First-principles data

compound, system, functional, remark, maximum cross-section σ_max of the 1st of 3 O K-edge absorption peaks [Mb], cross section at the 2nd of 3 maxima in the O K-edge NEXAFS [Mb], O K-edge NEXAFS cross section at the 3rd of 3 maxima [Mb]
underdense amorphous InGaZnO4 of density 5.24 g/cm³, "O atom (neighbours In at 2.06 Å (which has 5 O), In at 2.06 Å (6 O), In at 2.14 Å (5 O), In at 2.64 Å (6 O)), undefected host, quenched structure no. 3, broadening width 1 eV, energies corrected to reproduce the experimental peak in ZnO", LAK with a full core hole on r²SCAN geometries, not checked against measurements; a learned potential made the glass, 1.05, 0.69, 0.39